Simulation summary

crystal, case, method, remark, Sr 3d core-level shift relative to the perfect crystal [eV]
antiferrodistortive strontium titanium oxide, "point defect Sc_{Ti}, charge -1, atom: Sr with 12 O at 2.59 to 2.95 Å, 3.4 Å from the defect", HSE06 ΔSCF on r2SCAN geometries, "such values missed their lab check, which had only other elements", 0.04